{"compound": "CuAu-ordered GaAs0.5Sb0.5", "system": "lattice parameters set to Al2AsSb values", "method": "PET-OMAD-S+D3(BJ) (machine-learned potential)", "polycrystalline shear modulus in the Voigt-Reuss-Hill approximation [GPa]": 33.61, "Young's modulus E in the Hill approximation [GPa]": 83.67, "elastic tensor component C11 [GPa]": 103.6, "elastic tensor component C12 [GPa]": 18.82, "elastic tensor component C13 [GPa]": 40.42, "elastic tensor component C33 [GPa]": 85.01}